Calculations on orthorhombic Fr2Sb3 (space group Fmmm) with r²SCAN+rVV10 shifted to the HSE06 gap yield a refractive index at long wavelengths of 3.03, an electronic permittivity of 9.18, a refractive index at 589 nm of 2.55, a birefringence at long wavelengths of 1.085, a birefringence at 589 nm of 0.228 and an onset of direct absorption at 1 per μm of 0.78 eV.

Calculations on Sr2GdBiO6 (space group P21/c) with r²SCAN shifted to the HSE06 gap yield a refractive index at long wavelengths of 2.00, an electronic permittivity of 4.00, a refractive index at 589 nm of 2.06, a birefringence at long wavelengths of 0.014, a birefringence at 589 nm of 0.014 and a Abbe number of 23.